Relaxed structures from a DFT study of Si on In's site at the In core of the Lomer edge dislocation in InP (F-43m)

They can include metastable forms and reference structures, such as a clean host or a free molecule. Learned potentials proposed many of the starting structures, and made any amorphous part.

The defect in the dipole's cell (In279P280Si, net moment 0.5 μB), relaxed in r2SCAN:
560
Lattice="20.6708 -20.9767 -2.0937 20.6722 20.9767 2.0832 0 0 16.707" pbc="T T T"
In 9.68 -1.175 -0.062
In 20.702 -18.76 -0.005
P 22.862 -17.26 -0.007
P 18.733 -17.2 -0.004
In 21.266 -12.773 -0.006
In 25.405 -12.822 -0.015
In 17.207 -12.646 -0.002
In 13.133 -12.452 -0.001
P 27.553 -11.357 -0.009
P 23.356 -11.274 -0.01
P 19.283 -11.202 -0.004
P 11.022 -11.099 0.002
P 15.23 -11.095 0.001
In 8.943 -6.924 -0.008
In 13.08 -6.897 -0.014
In 17.177 -6.821 -0.008
In 21.2 -6.743 -0.005
In 25.358 -6.736 -0.006
In 29.585 -6.656 -0.007
In 33.799 -6.656 -0.007
P 10.997 -5.514 -0.019
P 6.961 -5.394 -0.032
P 15.096 -5.414 -0.014
P 19.12 -5.226 -0.006
P 23.233 -5.225 -0.006
P 27.414 -5.177 -0.006
P 35.969 -5.176 -0.009
P 31.692 -5.068 -0.007
In 12.414 -1.223 -0.001
In 1.564 -0.765 0.001
In 5.715 -0.848 0.007
In 16.326 -0.841 -0.001
In 20.477 -0.764 -0.003
In 24.686 -0.733 -0.004
In 38.699 -0.732 -0.009
In 28.96 -0.648 -0.006
In 34.427 -0.648 -0.007
P 9.072 -2.552 2.027
P 20.229 -20.205 2.083
In 23.123 -15.785 2.082
In 19.004 -15.736 2.085
P 25.284 -14.322 2.081
P 21.113 -14.246 2.085
P 17.114 -14.076 2.088
In 19.291 -9.751 2.082
In 23.37 -9.77 2.082
In 27.548 -9.805 2.081
In 11.023 -9.687 2.083
In 15.208 -9.68 2.083
P 8.921 -8.318 2.084
P 13.111 -8.301 2.078
P 25.451 -8.26 2.082
P 17.265 -8.244 2.081
P 21.316 -8.226 2.082
P 29.617 -8.215 2.081
In 11.012 -4.114 2.079
In 7.07 -4.003 2.081
In 14.984 -4.009 2.085
In 18.902 -3.765 2.085
In 23.018 -3.739 2.083
In 27.265 -3.661 2.082
In 36.119 -3.661 2.08
In 31.692 -3.513 2.081
P 12.968 -2.575 2.085
P 5.251 -2.282 2.09
P 16.791 -2.276 2.085
P 20.881 -2.219 2.084
P 25.045 -2.206 2.083
P 38.339 -2.205 2.078
P 29.362 -2.112 2.081
P 34.023 -2.112 2.081
In 8.516 2.007 2.087
In 13.542 2.012 2.087
In 4.212 2.183 2.088
In 17.835 2.186 2.086
In 22.013 2.216 2.085
In 26.097 2.254 2.084
In 37.29 2.255 2.08
In 29.916 2.758 2.083
In 33.469 2.755 2.081
P 11.024 3.204 2.084
P 6.467 3.6 2.083
P 15.585 3.611 2.085
P 19.857 3.722 2.086
P 23.982 3.774 2.084
P 27.809 4.073 2.084
P 35.577 4.072 2.081
P 31.694 4.472 2.082
In 8.944 8.007 2.084
In 13.1 8.01 2.085
In 17.317 8.171 2.084
In 21.453 8.208 2.085
In 25.506 8.328 2.084
In 29.584 8.524 2.083
P 11.021 9.601 2.085
P 15.162 9.624 2.085
P 19.366 9.714 2.084
P 23.436 9.779 2.086
P 27.484 9.876 2.085
In 17.354 14.242 2.085
In 21.512 14.235 2.084
In 25.548 14.171 2.067
P 23.592 15.749 2.085
P 19.48 15.752 2.083
In 20.702 -18.761 4.171
P 22.862 -17.26 4.171
P 18.733 -17.202 4.173
In 21.262 -12.77 4.173
In 25.405 -12.822 4.178
In 17.2 -12.637 4.174
In 13.13 -12.444 4.175
P 27.552 -11.357 4.171
P 23.355 -11.273 4.175
P 19.279 -11.196 4.174
P 11.022 -11.087 4.174
P 15.224 -11.082 4.174
In 8.949 -6.914 4.172
In 13.088 -6.903 4.173
In 17.188 -6.828 4.174
In 21.205 -6.745 4.171
In 25.361 -6.737 4.17
In 29.586 -6.657 4.169
In 33.798 -6.656 4.168
P 11.013 -5.52 4.169
P 6.941 -5.418 4.173
P 15.108 -5.425 4.175
P 19.128 -5.229 4.173
P 23.238 -5.227 4.171
P 27.416 -5.177 4.17
P 35.968 -5.177 4.168
P 31.692 -5.068 4.169
In 9.649 -1.226 4.163
In 12.389 -1.219 4.174
In 1.562 -0.764 4.176
In 5.718 -0.842 4.174
In 16.325 -0.843 4.173
In 20.479 -0.765 4.173
In 24.688 -0.735 4.172
In 38.697 -0.734 4.167
In 28.96 -0.649 4.17
In 34.426 -0.649 4.169
P 7.935 0.612 4.17
P 14.108 0.616 4.172
P 3.751 0.738 4.175
P 18.292 0.74 4.172
P 22.484 0.77 4.173
P 26.694 0.835 4.171
P 36.692 0.836 4.168
P 30.574 1.377 4.171
P 32.808 1.374 4.169
In 11.024 4.806 4.172
In 6.659 5.099 4.174
In 15.391 5.106 4.173
In 19.595 5.197 4.174
In 23.71 5.238 4.173
In 27.697 5.506 4.173
In 35.69 5.505 4.17
In 31.694 5.824 4.171
P 8.922 6.438 4.174
P 13.124 6.441 4.173
P 17.436 6.664 4.174
P 21.605 6.736 4.175
P 25.598 6.898 4.174
P 29.589 7.137 4.173
P 33.798 7.137 4.172
In 11.021 11.166 4.174
In 15.166 11.176 4.174
In 19.349 11.217 4.173
In 23.431 11.237 4.168
In 27.496 11.285 4.169
P 17.263 12.72 4.173
P 25.458 12.747 4.159
P 13.095 12.763 4.174
P 21.403 12.757 4.172
In 19.694 17.238 4.173
In 23.81 17.213 4.173
P 21.832 18.758 4.171
P 20.232 -20.205 6.26
In 23.13 -15.788 6.261
In 19.007 -15.737 6.26
P 25.301 -14.341 6.27
P 21.119 -14.249 6.261
P 17.117 -14.078 6.259
In 23.366 -9.763 6.26
In 27.549 -9.801 6.258
In 11.023 -9.687 6.264
In 15.208 -9.68 6.265
In 19.29 -9.749 6.264
P 8.92 -8.319 6.261
P 13.111 -8.3 6.269
P 25.451 -8.258 6.26
P 17.263 -8.243 6.267
P 21.313 -8.222 6.262
P 29.618 -8.213 6.258
In 11.012 -4.118 6.261
In 7.069 -4.005 6.265
In 14.984 -4.009 6.266
In 18.902 -3.765 6.261
In 23.017 -3.739 6.26
In 27.265 -3.661 6.259
In 36.118 -3.661 6.256
In 31.692 -3.513 6.257
P 9.073 -2.555 6.299
P 12.967 -2.577 6.263
P 5.251 -2.282 6.257
P 16.791 -2.276 6.261
P 20.881 -2.219 6.261
P 25.044 -2.206 6.26
P 38.339 -2.205 6.255
P 29.362 -2.112 6.259
P 34.023 -2.113 6.258
In 8.515 2.008 6.254
In 13.542 2.011 6.258
In 4.212 2.182 6.262
In 17.835 2.186 6.26
In 22.013 2.215 6.261
In 26.097 2.253 6.26
In 37.291 2.253 6.256
In 29.916 2.757 6.26
In 33.469 2.754 6.257
P 11.024 3.204 6.26
P 6.467 3.601 6.265
P 15.585 3.611 6.261
P 19.856 3.72 6.261
P 23.982 3.773 6.26
P 27.809 4.072 6.26
P 35.577 4.07 6.257
P 31.694 4.471 6.258
In 8.944 8.007 6.263
In 13.1 8.01 6.261
In 17.319 8.171 6.263
In 21.459 8.216 6.261
In 25.508 8.333 6.26
In 29.586 8.532 6.258
P 11.021 9.601 6.263
P 15.163 9.624 6.263
P 19.368 9.715 6.262
P 23.443 9.792 6.26
P 27.485 9.884 6.258
In 17.352 14.241 6.262
In 21.509 14.236 6.26
In 25.533 14.156 6.258
P 23.588 15.748 6.259
P 19.476 15.752 6.261
In 20.71 -18.761 8.347
P 22.876 -17.266 8.349
P 18.74 -17.202 8.349
In 21.266 -12.772 8.348
In 25.403 -12.813 8.347
In 17.207 -12.646 8.348
In 13.133 -12.452 8.349
P 27.555 -11.354 8.347
P 23.354 -11.268 8.348
P 19.282 -11.202 8.349
P 11.022 -11.099 8.346
P 15.23 -11.096 8.346
In 25.358 -6.735 8.348
In 29.585 -6.655 8.346
In 33.799 -6.655 8.346
P 23.232 -5.224 8.35
P 27.414 -5.176 8.348
P 35.969 -5.176 8.345
P 31.692 -5.067 8.346
In 5.714 -0.85 8.34
In 16.326 -0.842 8.347
In 20.477 -0.764 8.348
In 24.686 -0.734 8.349
In 38.699 -0.733 8.343
In 28.959 -0.649 8.347
In 34.427 -0.649 8.346
P 7.927 0.616 8.35
P 18.291 0.742 8.349
P 22.482 0.77 8.349
P 26.693 0.835 8.348
P 36.694 0.836 8.345
P 30.575 1.377 8.348
P 32.809 1.374 8.345
In 11.023 4.81 8.342
In 19.593 5.195 8.349
In 23.709 5.237 8.348
In 27.697 5.506 8.347
In 35.691 5.505 8.344
In 31.694 5.824 8.345
P 21.604 6.734 8.347
P 25.598 6.897 8.347
P 29.589 7.137 8.344
P 33.799 7.136 8.343
In 11.022 11.169 8.35
In 19.35 11.218 8.35
In 27.496 11.285 8.346
P 21.403 12.758 8.348
In 19.694 17.238 8.349
In 23.81 17.212 8.345
P 21.832 18.758 8.347
In 8.942 -6.925 8.353
In 13.08 -6.898 8.361
In 17.176 -6.82 8.357
In 21.199 -6.741 8.35
P 10.996 -5.516 8.36
P 6.96 -5.394 8.379
P 15.095 -5.413 8.365
P 19.119 -5.225 8.353
In 9.677 -1.179 8.389
In 12.412 -1.225 8.35
In 1.564 -0.765 8.351
P 14.112 0.623 8.351
P 3.754 0.737 8.351
In 6.678 5.068 8.371
In 15.387 5.101 8.351
P 8.923 6.437 8.354
P 13.124 6.441 8.351
P 17.433 6.66 8.352
In 15.166 11.177 8.351
In 23.431 11.238 8.353
P 17.263 12.721 8.35
P 25.459 12.747 8.357
P 13.095 12.765 8.351
P 20.254 -20.208 10.436
In 23.13 -15.787 10.435
In 19.009 -15.738 10.437
P 25.293 -14.327 10.434
P 21.119 -14.249 10.436
P 17.118 -14.079 10.437
In 19.296 -9.754 10.437
In 23.369 -9.763 10.437
In 27.55 -9.8 10.434
In 11.024 -9.704 10.436
In 15.22 -9.697 10.435
P 8.92 -8.339 10.433
P 13.119 -8.329 10.432
P 17.268 -8.251 10.438
P 25.452 -8.257 10.436
P 21.314 -8.222 10.438
P 29.619 -8.212 10.435
In 18.886 -3.76 10.44
In 23.008 -3.736 10.438
In 27.261 -3.66 10.436
In 36.121 -3.66 10.434
In 31.692 -3.512 10.435
P 5.253 -2.282 10.432
P 16.77 -2.267 10.445
P 20.867 -2.216 10.44
P 25.037 -2.205 10.438
P 38.345 -2.204 10.433
P 29.359 -2.112 10.436
P 34.025 -2.112 10.435
In 8.573 1.958 10.446
In 13.528 2.015 10.436
In 4.228 2.175 10.439
In 17.828 2.186 10.437
In 22.009 2.215 10.437
In 26.095 2.254 10.436
In 37.295 2.255 10.432
In 29.917 2.758 10.436
In 33.47 2.755 10.433
P 11.031 3.21 10.435
P 15.577 3.606 10.443
P 19.851 3.719 10.439
P 23.979 3.773 10.437
P 27.808 4.072 10.435
P 35.579 4.07 10.433
P 31.695 4.472 10.434
In 8.948 8.012 10.438
In 13.1 8.012 10.437
In 17.318 8.172 10.438
In 21.452 8.208 10.436
In 25.506 8.328 10.435
In 29.584 8.525 10.432
P 11.023 9.605 10.439
P 15.162 9.625 10.439
P 19.367 9.715 10.438
P 23.436 9.779 10.434
P 27.484 9.876 10.431
In 17.354 14.242 10.439
In 21.511 14.234 10.437
In 25.547 14.171 10.449
P 23.591 15.748 10.433
P 19.48 15.752 10.438
In 11.02 -4.142 10.462
In 7.071 -3.992 10.486
In 14.966 -4 10.46
P 12.935 -2.561 10.461
P 6.509 3.552 10.472
P 9.101 -2.502 10.606
In 20.71 -18.761 12.525
P 22.876 -17.266 12.521
P 18.74 -17.203 12.525
In 21.266 -12.773 12.525
In 25.404 -12.813 12.522
In 17.208 -12.646 12.526
In 13.134 -12.453 12.527
P 27.555 -11.354 12.522
P 23.354 -11.269 12.524
P 19.283 -11.202 12.526
P 11.023 -11.1 12.527
P 15.23 -11.096 12.527
In 8.948 -6.952 12.527
In 13.104 -6.942 12.527
In 17.19 -6.832 12.527
In 21.201 -6.742 12.526
In 25.359 -6.735 12.524
In 29.585 -6.655 12.523
In 33.798 -6.655 12.523
P 11.021 -5.571 12.524
P 6.938 -5.457 12.527
P 15.104 -5.437 12.528
P 19.122 -5.225 12.527
P 23.233 -5.224 12.525
P 27.414 -5.175 12.525
P 35.969 -5.175 12.522
P 31.692 -5.067 12.523
Si 9.563 -1.372 12.524
In 12.229 -1.252 12.53
In 5.751 -0.878 12.526
In 1.59 -0.768 12.53
In 16.251 -0.835 12.527
In 20.447 -0.762 12.526
In 24.675 -0.733 12.526
In 38.711 -0.732 12.521
In 28.956 -0.647 12.524
In 34.431 -0.647 12.523
P 8.136 0.401 12.524
P 13.972 0.584 12.527
P 3.803 0.728 12.528
P 18.24 0.733 12.526
P 22.462 0.767 12.526
P 26.685 0.834 12.525
P 36.702 0.836 12.521
P 30.575 1.378 12.525
P 32.809 1.374 12.522
In 11.025 4.811 12.526
In 6.67 5.097 12.527
In 15.389 5.107 12.526
In 19.592 5.196 12.526
In 23.708 5.237 12.525
In 27.696 5.505 12.524
In 35.692 5.504 12.521
In 31.695 5.823 12.522
P 8.926 6.442 12.527
P 13.124 6.443 12.527
P 17.434 6.664 12.527
P 21.603 6.734 12.525
P 25.597 6.896 12.524
P 29.589 7.135 12.521
P 33.8 7.135 12.521
In 11.022 11.17 12.528
In 15.165 11.177 12.527
In 19.347 11.217 12.526
In 23.418 11.224 12.522
In 27.492 11.271 12.522
P 17.262 12.721 12.527
P 25.448 12.724 12.519
P 13.095 12.765 12.528
P 21.401 12.757 12.525
In 19.699 17.239 12.527
In 23.809 17.204 12.521
P 21.84 18.759 12.525
P 9.102 -2.505 14.438
P 20.232 -20.204 14.613
In 23.13 -15.789 14.609
In 19.008 -15.738 14.614
P 25.301 -14.34 14.6
P 21.119 -14.25 14.612
P 17.118 -14.079 14.615
In 19.296 -9.755 14.615
In 23.368 -9.763 14.613
In 27.549 -9.802 14.611
In 11.024 -9.704 14.618
In 15.22 -9.697 14.619
P 8.921 -8.339 14.621
P 13.119 -8.328 14.622
P 17.268 -8.251 14.616
P 25.452 -8.258 14.612
P 21.314 -8.223 14.614
P 29.618 -8.213 14.611
In 11.025 -4.142 14.586
In 7.07 -3.993 14.569
In 14.969 -4.002 14.599
In 18.887 -3.761 14.613
In 23.009 -3.737 14.613
In 27.261 -3.659 14.613
In 36.121 -3.66 14.61
In 31.692 -3.512 14.612
P 12.939 -2.562 14.597
P 5.256 -2.28 14.621
P 16.771 -2.268 14.609
P 20.868 -2.216 14.613
P 25.038 -2.205 14.614
P 38.345 -2.204 14.609
P 29.359 -2.111 14.612
P 34.025 -2.112 14.611
In 8.569 1.962 14.603
In 13.527 2.016 14.616
In 4.228 2.176 14.618
In 17.828 2.186 14.615
In 22.009 2.215 14.615
In 26.095 2.254 14.614
In 37.295 2.255 14.61
In 29.917 2.758 14.613
In 33.47 2.755 14.61
P 11.031 3.21 14.616
P 6.507 3.555 14.583
P 15.577 3.606 14.61
P 19.851 3.719 14.614
P 23.979 3.773 14.613
P 27.808 4.072 14.613
P 35.579 4.07 14.61
P 31.695 4.472 14.611
In 8.948 8.012 14.616
In 13.099 8.012 14.616
In 17.318 8.172 14.615
In 21.452 8.208 14.614
In 25.504 8.326 14.613
In 29.585 8.523 14.611
P 11.023 9.605 14.616
P 15.162 9.625 14.616
P 19.366 9.715 14.615
P 23.435 9.78 14.613
P 27.483 9.873 14.611
In 25.515 14.135 14.611
In 17.352 14.242 14.615
In 21.508 14.233 14.614
P 23.588 15.747 14.613
P 19.478 15.752 14.615
P 7.928 0.617 16.696
P 14.114 0.625 16.701
P 3.754 0.738 16.706
P 18.292 0.742 16.703
P 22.483 0.771 16.703
P 26.693 0.836 16.702
P 36.694 0.837 16.698
P 30.575 1.378 16.702
P 32.809 1.375 16.699
In 11.023 4.81 16.71
In 6.677 5.069 16.684
In 15.387 5.101 16.702
In 19.592 5.194 16.703
In 23.708 5.236 16.702
In 27.696 5.505 16.701
In 35.692 5.504 16.699
In 31.695 5.823 16.7
P 8.923 6.437 16.7
P 13.124 6.441 16.703
P 17.432 6.66 16.702
P 21.602 6.733 16.703
P 25.597 6.896 16.702
P 29.589 7.135 16.701
P 33.8 7.135 16.7
In 11.022 11.169 16.705
In 15.165 11.177 16.705
In 19.348 11.217 16.703
In 23.419 11.224 16.704
In 27.492 11.271 16.701
P 17.262 12.72 16.704
P 25.449 12.725 16.704
P 13.095 12.765 16.705
P 21.401 12.757 16.703
In 19.699 17.239 16.702
In 23.811 17.205 16.703
P 21.841 18.759 16.701
